Calculated properties

compound & method & remark & result \\
\hline
strontium germanate (10-1) grown on germanium selenide (100) & r2SCAN+rVV10 & - & work per unit area to separate the interface into two free surfaces 0.350 J m-2; shortest film–substrate distance 2.05 Å; interface dipole -0.536 eV \\
TaNi2(112) grown on chromium dioxide (100), coincidence cell 2 & r2SCAN+rVV10 & - & work per unit area to separate the interface into two free surfaces 3.82 J m-2; shortest film–substrate distance 1.87 Å; contact potential difference Φ(TaNi2) − Φ(CrO2) -2.62 eV \\
cubic cesium lead bromide (100) grown on RbDyO2(0001) & r2SCAN+rVV10 with HSE06 band edges & 4f levels left out & VBO (CsPbBr3 relative to RbDyO2) -1.26 eV; CBO (CsPbBr3 relative to RbDyO2) -5.28 eV \\
nickel(II) sulfide (10-11) contact on La2Pd2O5(110) & r2SCAN+rVV10 with HSE06 band edges & this method failed a lab check: a barrier's change between two metals on one substrate & barrier height ΦBn 1.38 eV; barrier height ΦBp 1.48 eV \\
calcium fluoride (110) grown on magnesium bismuthate (110) & r2SCAN+rVV10 with HSE06 band edges & - & VBO (CaF2 relative to Bi2MgO6) -1.96 eV; CBO (CaF2 relative to Bi2MgO6) 6.46 eV \\
dimolybdenum boride (101) grown on ditantalum boride (101), coincidence cell 3 & r2SCAN+rVV10 & - & work per unit area to separate the interface into two free surfaces 7.38 J m-2; shortest film–substrate distance 2.01 Å; contact potential difference Φ(Mo2B) − Φ(Ta2B) 0.456 eV \\
trititanium aluminide (10-10) grown on gallium antimonide (110) & r2SCAN+rVV10 & this method failed a lab check: work of separation & work per unit area to separate the interface into two free surfaces 2.25 J m-2 \\
Nb5Se4(110) contact on zirconium trisulfide (001) & r2SCAN+rVV10 with HSE06 band edges & this method failed a lab check: a barrier's change between two metals on one substrate & barrier height ΦBn 0.268 eV; barrier height ΦBp 1.70 eV \\
Pm-3m Ca3SnO(100) on Fm-3m LuN(100) & r2SCAN+rVV10 with HSE06 band edges & - & VBO (Ca3SnO relative to LuN) 1.92 eV; CBO (Ca3SnO relative to LuN) 1.10 eV \\
Sn(100) on CeO2(110) (fluorite structure) & r2SCAN+rVV10 with HSE06 band edges & - & barrier height ΦBn 0.875 eV \\
SrSn(010) grown on zirconium molybdate (001) & r2SCAN+rVV10 & - & shortest film–substrate distance 2.26 Å; interface dipole -3.06 eV \\
silica(101) [P41212] grown on hexagonal boron nitride (0001) & r2SCAN+rVV10 & - & work per unit area to separate the interface into two free surfaces 0.929 J m-2; shortest film–substrate distance 1.49 Å; interface dipole 2.39 eV \\